Computed values

Within DFT (PBEsol), a sheet of TiSSe is found to have an electronic density of states near the Fermi level (within about 0.2 eV) of 0.269 states/eV per atom and a mean in-plane stiffness (2D Young's modulus) of 64.69 N/m.